Q: What does PET-OMat-S (machine-learned potential) give for L12 trinickel silicide (cell parameters taken from Ni<sub>3</sub>Ge)?
A: The softest optical mode frequency at q = 0 (negative if unstable) is 165.4 cm-1.

Q: What does GGA-PBEsol give for Al<sub>3</sub>As<sub>2</sub>Sb (space group #156) ((0001) in-plane biaxial strain of +0.5%)?
A: The softest optical mode frequency at q = 0 (negative if unstable) is 35.78 cm-1.

Task: estimate the LDA result for CdI2-type tin(IV) selenide (at 4 GPa).
Answer: softest optical mode frequency at q = 0 (negative if unstable) 149.3 cm-1

Task: estimate the GGA-PBEsol result for CaZnO2 (space group R-3m).
Answer: softest optical mode frequency at q = 0 (negative if unstable) 88.71 cm-1

Q: What does GGA-PBEsol give for AlGaO<sub>3</sub> (space group #161)?
A: The softest optical mode frequency at q = 0 (negative if unstable) is 189.1 cm-1, the relative permittivity ε<sub>r</sub> (electronic contribution, averaged over directions) is 3.801, the mean long-wavelength refractive index is 1.950 and the linear birefringence (e-ray index minus o-ray index) is -0.029.

Q: What does MACE-MPA-0 (machine-learned potential) give for BAlAs<sub>2</sub> (space group #164)?
A: The softest optical mode frequency at q = 0 (negative if unstable) is -198.2 cm-1.

Q: What does SevenNet-l3i5 (machine-learned potential) give for Mo<sub>3</sub>C<sub>2</sub>Si (space group #194)?
A: The softest optical mode frequency at q = 0 (negative if unstable) is 42.28 cm-1.

Q: What does MACE-MPA-0 (machine-learned potential) give for Cd<sub>3</sub>MgZn<sub>2</sub>O<sub>6</sub> (space group #157)?
A: The softest optical mode frequency at q = 0 (negative if unstable) is 71.77 cm-1.